Simulation summary

| compound | symmetry | case | method | remark | result |
|---|---|---|---|---|---|
| Cu | Fm-3m | ordered alloy with Mo substituting for 1 of 16 Cu atoms, charge-neutral Cu15Mo supercell (Im-3m) under uniaxial tensile stress along [110] | RPBE | - | true axial stress σ_t under 1% tensile strain 1.03 GPa; true axial stress σ_t under 2.5% tensile strain 2.36 GPa; true axial stress σ_t under 5% tensile strain 3.69 GPa; true axial stress σ_t under 6.2% tensile strain 3.94 GPa; true axial stress σ_t under 6.8% tensile strain 3.98 GPa; true axial stress σ_t under 7.5% tensile strain 3.93 GPa |
| decomposition of adsorbed CHCCHC to adsorbed CCHCC and adsorbed H on silicon-terminated HfSi(210) (indexed with b < c < a) | - | - | rev-vdW-DF2 | - | r(C···H) of the scissile bond in the transition structure 1.96 angstrom; ν‡ (magnitude of the imaginary frequency, fixed slab) 535 cm⁻¹; net Bader charge of the adsorbate at the transition state -3.16 e; ZPVE correction to the forward barrier height -0.17 eV |
| ZnO(10-10) (wurtzite, clean surface) | - | surface Zn atom (bonded to 3 O, and to O of the adsorbate; level with the adsorbate-free surface's top heavy atom) beside intact adsorbed EtOH, 0.75 nm⁻² coverage | r2SCAN+rVV10 | - | shortest Zn–O bond length 1.87 angstrom; distance from Zn to its farthest bonded O neighbor 2.00 angstrom; distance from surface Zn to the bonded O atom of the adsorbate 2.02 angstrom |
| low-cristobalite SiO2(101) (single-silanol coverage: 4.9 nm⁻²) | - | band of the symmetric N-C stretch of CH3 bonded to N (the lower in wavenumber of 2 such; one mode per cell) at the reacting site after the step Hf-O-H* + SiH(NMe2)3 → Hf-O-SiH(NMe2)2* + HNMe2 (earlier: HfCl4 binds at O-H and loses Cl as HCl, then H2O replaces the grafted group's Cl with OH, releasing HCl (three times)), simulation cell of 1.6 nm² | GGA-PBEsol | such values missed their lab check in r2SCAN+rVV10; the product may have lower forms | vibrational frequency in the harmonic approximation 945 cm⁻¹ |
| hydrogenated amorphous silicon (a-Si:H) containing 10% hydrogen (H12Si108 supercell) | - | reaction Si-H + NH3 → Si-NH2 + H2 of one molecule with one Si-H bond, attack on Si at one representative 1.5 Å bond, its nearest-neighbour distances being 1.50 Å to H and 2.35, 2.36 and 2.36 Å to Si, with the outgoing H attached to 1 Si | r2SCAN+rVV10 | a learned potential made the glass; some cells of the glass have a lower form; the highest of 2 saddles | zero-point correction to E_TS, with the free gas and the empty glass as reference -0.05 eV |
| zinc-blende GaAs | F-43m | V_Ga–Sn_Ga, overall spin moment 2 μB when the defect charge is 0, 1 μB when it is -1 | HISS | such values missed their lab check | photon energy of vertical emission on electron capture at charge 0, if radiative 0.95 eV; optical ionization energy (vertical) for electron detrapping from charge -1 1.46 eV; vertical PL energy, valence band hole captured by the defect at q = -1 0.25 eV; vertical photoionisation energy for hole release from charge state 0 0.77 eV |
| Ni2Al3 | P-3m1 | off-center O on Ni's site | r²SCAN | not checked against measurements; a lower pair with a displaced host atom isn't counted | E_f − E_f,min for O sites, Ni-rich limit bounded by zero native defect formation energy 0.25 eV |
| gaseous PtF4 | - | name: platinum tetrafluoride | G0W0@ωB97X-D3(BJ)//ωB97X-D3(BJ) | not checked against measurements | binding energy of occupied level 19, counted from the highest, with levels of like energy grouped 19.6 eV; binding energy of occupied level 20, counted from the highest, with levels of like energy grouped 19.9 eV; binding energy of occupied level 21, counted from the highest, with levels of like energy grouped 20.3 eV; binding energy of occupied level 22, counted from the highest, with levels of like energy grouped 36.3 eV; binding energy of occupied level 23, counted from the highest, with levels of like energy grouped 37.0 eV; binding energy of occupied level 24, counted from the highest, with levels of like energy grouped 37.8 eV |
| a Ge vacancy near the interface of Al2O3 on Ge(001) | - | 0.6 Å into the Ge from interface 1, the upper (001) face of Ge against Al2O3, at a site bonded to 2 Ge + 2 O | HSE | one site in one model; one charge is only metastable; includes a wider rearrangement of the stack; the carrier is trapped on other atoms nearby; its rebonding leaves an atom further out short of a bond; not converged with the cell's size; this method missed its lab check | Fermi energy relative to the Ge VBM at which charge states 0 and -1 are equally stable -0.02 eV; distance of the (0/-1) trap level below E_C of Ge 0.68 eV; 0/-1 trap level above the valence band edge of amorphous Al2O3 2.26 eV; E_C − E_t (0/-1, a-Al2O3) 3.17 eV |
| non-crystalline In-Zn oxide of metal composition In:Zn = 1:1 | - | In atom (bonded to 5 O; 2.47 Å from the defect) at an O vacancy holding two H (charge +2; as one H on metal and a hydroxyl; the missing O was bonded to 2 In and 2 Zn; nearest metals Zn at 1.9 Å, In at 2.1 Å, Zn at 2.6 Å, In at 3.0 Å and In at 3.6 Å) | HSE06 on r2SCAN geometries | such values missed their lab check, which had only other elements; a learned potential made the glass | C_Q(¹¹⁵In) -154 MHz |
| cubic TiN | Fm-3m | type A step edge (close-packed, square-microfaceted) on the titanium-terminated (111) face, monolayer-high step from the (113) vicinal, 4.3 Å wide terraces, unreconstructed, second-lowest-energy termination (PBEsol, μ midway between pure-element limits), nitrogen-rich by 0.33 atoms per period vs crystal and terraces, least-coordinated Ti has 3 neighbours | GGA-PBEsol | - | reduction in step energy per period due to relaxation 279 meV; number of extra broken bonds per step period relative to the terraces (2.53 Å cutoff) 0.00; repeat distance along the step 2.98 angstrom; step height 2.43 angstrom |
| hydroxylated (-111) surface of monoclinic HfO2, bearing 2.3 terminal and 2.3 bridging OH groups per square nanometre | - | reaction O-H* + WF6 → O-WF5* + HF (first ligand exchange), surface supercell of 1.31 nm² | rev-vdW-DF2//r2SCAN+rVV10 | not checked against measurements; a surface atom is also pulled from its site; other bonds change too | overall reaction energy, from separated reactants to separated products -1.65 eV |
| a regular Si-Si bond with added N near the interface of SiO2 on Si0.75Ge0.25(001) strained to Si | - | 1.6 Å into the Si0.75Ge0.25 from interface 1 | HSE | one site in one model; the defect moves or rebonds away from this site | total spin magnetic moment (q = +1) 0.00 Bohr magnetons; d_min of the N atom (bond to Si, q = +1) 1.680 angstrom; net atomic charge on the N atom from IAO population analysis, charge state +1 -1.10 e |
| the reaction SiHCl3* → SiCl3* + H* on Si-terminated MnP-type RhSi(011) (axes b < a < c) precovered with 12.6 Si per nm² | - | 1.58 nm² cell | harmonic transition-state theory on rev-vdW-DF2 | this method missed its lab check on clean surfaces' barriers; the search may have missed a lower arrangement of the layer; may be too fast, as any rise to the separated fragments isn't counted | log10 of the forward rate constant in s⁻¹ at 200 °C 8.9; log10 of the forward rate constant in s⁻¹ at 300 °C 9.4; log10 of the forward rate constant in s⁻¹ at 400 °C 9.8; log10 of the reaction probability per gas-surface collision at 300 °C -3.0 |
| argutite (GeO2) | - | point defect Cd_Ge, ground-state structure at each charge state q | HSE | not checked against measurements | ΔV_rel (q = -2, E_F = E_V) 16.2 Å³; relaxation volume for q = -2, E_F at the CBM -0.7 Å³; gradient of formation energy against tensile biaxial strain, (001) plane, charge -2, p-type limit (E_F at VBM) -282 meV/%; dE_f/dε (uniaxial stress ∥ [100], tensile ε > 0, q = -2, E_F = E_VBM) -77 meV/% |
| wurtzite GaN | P63mc | N_i–Al_Ga, ground-state structure at each charge state q | DD-r2SCAN | not checked against measurements | ΔV_rel (q = +1, E_F = E_V) 10.8 Å³; relaxation volume for q = +1, E_F at the CBM 16.8 Å³; gradient of formation energy against tensile biaxial strain, (001) plane, charge +1, p-type limit (E_F at VBM) -247 meV/%; rate of change of the formation energy with uniaxial-stress tensile strain along [100], q = +1, Fermi energy at the valence band edge, lowest value over orientations -104 meV/%; maximum strain derivative of the defect formation energy over orientations, uniaxial tension along [100], charge state +1, Fermi level at the VBM -40 meV/% |